Simulation summary

## Bi2SSeTe (R3m), 2D slab, 3 layers
HSE06@PBE results
theoretical electronic band gap: 1.02 eV